Computed values

β-Ga2O3 (C2/m) with As on 8.33% of the Ga sites (3.2×10²¹ cm⁻³), periodic array of neutral dopants, site beside 6 O, at the undoped r2SCAN lattice, site symmetry m, no spin-orbit coupling / HSE06 on r2SCAN geometries (remark: not checked against measurements) / calculated ⟨E⟩ − Ev of the impurity band in the bandgap: 2.06 eV / calculated lower edge of the impurity band (IB) in the bandgap relative to EV: 1.53 eV / calculated energy above the VBM of the top of the impurity band in the bandgap: 2.22 eV / in-gap impurity band (IB) occupancy: 100 % / dopant (As) contribution to the in-gap defect band: 31 % / projection of the in-gap impurity band onto the atoms adjacent to As: 58 %
tellurium-doped R3m InGaZnO4 with a dopant concentration of 1.4×10²¹ cm⁻³ (11.1% of the indium sites), layered Ga/Zn ordering, periodically repeated neutral impurities of Cs symmetry, r2SCAN lattice of the pure host crystal, spin-orbit coupling not included / TASK on r2SCAN geometries (remark: not checked against measurements; another form is close in energy, and other methods may prefer it) / calculated ⟨E⟩ − Ev of the impurity band in the bandgap: 0.67 eV / calculated lower edge of the impurity band (IB) in the bandgap relative to EV: 0.49 eV / calculated energy above the VBM of the top of the impurity band in the bandgap: 0.70 eV / in-gap impurity band (IB) occupancy: 100 % / dopant (Te) contribution to the in-gap defect band: 25 % / projection of the in-gap impurity band onto the atoms adjacent to Te: 60 %
O-doped Ge (Fd-3m, 3.12 at.% substitutional O, 1.4×10²¹ cm⁻³), periodic array of neutral dopants, at the undoped r2SCAN lattice, site symmetry mm2, no spin-orbit coupling, conduction band edge taken at L / TASK on r2SCAN geometries (remark: not checked against measurements; the host is distorted throughout the cell; another form is close in energy, and other methods may prefer it; its carriers are neither clearly free nor bound; the valence band edge is ill-defined) / calculated ⟨E⟩ − Ev of the impurity band in the bandgap: 0.22 eV / calculated lower edge of the impurity band (IB) in the bandgap relative to EV: -0.13 eV / calculated energy above the VBM of the top of the impurity band in the bandgap: 0.75 eV / in-gap impurity band (IB) occupancy: 2 % / dopant (O) contribution to the in-gap defect band: 3 % / projection of the in-gap impurity band onto the atoms adjacent to O: 40 %
MgZnO2 (Pmc21) with Sb on 3.12% of the Zn sites (6.6×10²⁰ cm⁻³), ordered alloy, periodic array of neutral dopants, at the undoped r2SCAN lattice, site symmetry m, no spin-orbit coupling / DFT (r2SCAN) (remark: not checked against measurements; another form is close in energy, and other methods may prefer it) / calculated ⟨E⟩ − Ev of the impurity band in the bandgap: 1.21 eV / calculated lower edge of the impurity band (IB) in the bandgap relative to EV: 1.11 eV / calculated energy above the VBM of the top of the impurity band in the bandgap: 1.24 eV / in-gap impurity band (IB) occupancy: 100 % / dopant (Sb) contribution to the in-gap defect band: 29 % / projection of the in-gap impurity band onto the atoms adjacent to Sb: 57 %
Ge (Fd-3m) doped with 1.56 at.% substitutional Ti (6.8×10²⁰ cm⁻³), non-SOC calculation, ordered array of neutral impurities, host at its undoped r2SCAN lattice constants, conduction band edge defined at L / LAK on r2SCAN geometries (remark: not checked against measurements) / calculated ⟨E⟩ − Ev of the impurity band in the bandgap: 0.87 eV / calculated lower edge of the impurity band (IB) in the bandgap relative to EV: 0.74 eV / calculated energy above the VBM of the top of the impurity band in the bandgap: 0.98 eV / in-gap impurity band (IB) occupancy: 0.0 % / dopant (Ti) contribution to the in-gap defect band: 76 % / projection of the in-gap impurity band onto the atoms adjacent to Ti: 4 %